Calculated properties

Crystal  Symmetry  Case  Theory  Remark  Result
trigonal BiSeBr  P3m1, No. 156  2D sheet, 1 layer  rVV10  -  orientationally averaged effective hole mass (harmonic average) 0.969 m_e
triclinic B₂TeSeS₂  P1̄, No. 2  -  LDA  -  orientationally averaged effective hole mass (harmonic average) 0.464 m_e
tetragonal Zn₂PBr  I4̄2d, No. 122  -  PBEsol+D3(BJ)  doubtful  orientationally averaged effective hole mass (harmonic average) 0.648 m_e
monoclinic MgPb₄S₄Se  C2/m, No. 12  -  r2SCAN  -  orientationally averaged effective hole mass (harmonic average) 0.232 m_e
orthorhombic MgZnTe₂  Fdd2, No. 43  -  PBEsol  -  orientationally averaged effective hole mass (harmonic average) 0.285 m_e
monoclinic Se₄TeO  C2, No. 5  -  LDA  -  orientationally averaged effective hole mass (harmonic average) 0.427 m_e
trigonal HgGaTeI  P3m1, No. 156  -  rVV10  -  orientationally averaged effective hole mass (harmonic average) 0.287 m_e; isotropic shear modulus μ (Hill approximation) 12.11 GPa; Young's modulus (Voigt–Reuss–Hill average) 31.15 GPa; second-order elastic constant C11 48.71 GPa; second-order elastic constant C12 13.83 GPa
NaCu3ZrSe2S2  Cmm2  -  LDA  -  orientationally averaged effective hole mass (harmonic average) 0.676 m_e